## α-cristobalite SiO2(101) surface with 4.9 single silanols/nm², etch step (*O)Si(CH3)3 + HF(g) + H2O(g) → *OH + H2O(g) + SiF(CH3)3(g) (HF breaking the last Si-O back bond, with H2O as the proton's relay), supercell cross-section 1.63 nm²
transition-state theory on HSE06-D3(BJ)//r2SCAN+rVV10 with a CCSD(T) cluster correction results
remark: r2SCAN+rVV10 missed its lab check on barriers
log10 of the rate constant of crossing the barrier in s⁻¹ (from the adsorbed state, 25 °C): -17.0
log10 of the rate constant of crossing the barrier in s⁻¹ (from the adsorbed state, 250 °C): -4.6
log10 of the rate constant of crossing the barrier in s⁻¹ (from the adsorbed state, 600 °C): 1.9

## monoclinic HfO2 [P21/c, monoclinic], Sr(Hf)–C(O) pair, charge -1, spin 1/2, on the O site with 3 Hf at a mean 2.08 Å, about C1 symmetry, nucleus: C with 1 O at 1.47 Å and 2 Hf at 2.15 to 2.25 Å, part of the defect and with the most spin
r2SCAN on HSE06 geometries results
remark: in a test radical the isotropic part was over 25% off the all-electron value
isotropic ¹³C hyperfine coupling a: 145 MHz
axial ¹³C hyperfine coupling b (A∥ = a + 2b): 66.2 MHz